Calculated properties

According to PBE0, CdMnSe2 (Cm, #8) (+1.5% strain applied along the [001] axis) has a largest local spin magnetic moment μ_spin of 4.333 Bohr magnetons.
At the GGA-PBEsol level, LaYTi2O6 (P3m1) (on the lattice of LaYSc2O6) shows a largest local spin magnetic moment μ_spin of 0.902 Bohr magnetons.